Calculations on β-HgS (F-43m) (+2.4% shear strain between [110] and [001]) with PET-OMAD-S (machine-learned potential) yield a total energy per atom referenced to zero strain of 1.081 meV per atom and a shearing stress of 0.553 GPa. With HISS, we obtain for MnNi5 (Cmmm) a magnetic moment of 1.49 Bohr magnetons per atom. Calculations on Rh5Pb (R32) with HSE06 yield a ΔE_f of 0.07 eV per atom. Calculations on BiSbS3 (Pmn2_1) with PET-OMAD-S+D3(BJ) (machine-learned potential) yield a wavenumber of the lowest-lying optical phonon at the Brillouin zone centre (negative if imaginary) of 32.41 cm-1.